Calculated properties

r²SCAN on HSE06 geometries gives Ti(Hf)–C(O) in orthorhombic hafnium oxide (HfO2) [Pca21, No. 29] (charge +1, spin 1/2, on the O site with 3 Hf at a mean 2.10 Å, about C1 symmetry, nucleus: Ti with 6 O at 1.92 to 2.20 Å and 1 C at 1.94 Å, part of the defect, 1.94 Å from the atom with the most spin) (remark: transition-metal guests' couplings missed their lab check; this charge is never the stable one; the electron may be partly the host's own; the orbital term is left out, and may be large; in a test radical the isotropic part was over 25% off the all-electron value) a ⁴⁷Ti anisotropic hyperfine coupling b (A∥ = a + 2b) of -3.72 MHz.

PBEsol on HSE06 geometries predicts that Ti(Ga)–F(O) in β-gallium oxide (charge +1, spin 1/2, on the O site with 3 Ga at a mean 1.91 Å and the Ga site with 6 O at a mean 2.00 Å, about C1 symmetry, nucleus: Ti with 5 O at 1.95 to 2.14 Å and 1 F at 2.14 Å, part of the defect and with the most spin) (remark: transition-metal guests' couplings missed their lab check; the orbital term is left out, and may be large) has a ⁴⁷Ti anisotropic hyperfine coupling b (A∥ = a + 2b) of 14.3 MHz.